Computed values

In3GaSe3S [P3m1], -2.4% biaxial strain in the (0001) plane
functional: PBE+D3(BJ)
mean electron effective mass: 0.12 electron masses

In₆GaAlP₈ [Pm]
functional: GGA-PBEsol
mean electron effective mass: 0.11 electron masses

high quartz (SiO₂), under biaxial strain of +4.5% in the (0001) plane, other dimensions fixed
functional: MS2
mean electron effective mass: 0.48 electron masses
experimental value: SiO2 (amorphous): electron mass = 0.5 m_e (film, tunnelling effective mass, thermally grown thin oxide, Fowler-Nordheim tunnelling)

Li₂VNbO₆ [R3]
functional: GGA-PBE
remark: doubtful
mean electron effective mass: 2.51 electron masses